DFT results

Crystal & Symmetry & Functional & Result \\
\hline
Cs2SrMgBr6 & Fm-3m & MACE-MPA-0 (machine-learned potential) & K$_0$ 20 GPa \\
intermetallic Ti$_3$Zn$_2$Ga & P4/mmm & optB88-vdW & computed bandgap 0.00 eV \\